Formula & Symmetry & Functional & Remark & Energy relative to the Cmmm order with 50% unlike pairs [meV/atom] \\
\hline
AlFeCo$_2$ & Cmcm, #63 & DFT-PBE & doubtful: it includes the strain energy of another functional's geometry & -13.41 \\